K2As [R-3m]
functional: hybrid DFT (HSE06)
calculated band gap: 0.53 eV

SrHo2CuO5 [Pnma]
functional: r²SCAN+U
net moment without 4f moments: 0.00 μB per formula unit